DFT results

LAK on r²SCAN geometries gives an O atom (bonded to 2 Ga and 1 Zn at 1.82 to 1.94 Å) in low-density non-crystalline InGaZnO4 (mass density 5.24 g/cm³) (defect-free, melt-quenched sample 7) (remark: such values missed their lab check; a learned potential made the glass) an oxygen-17 quadrupolar coupling C_Q of 4.82 MHz.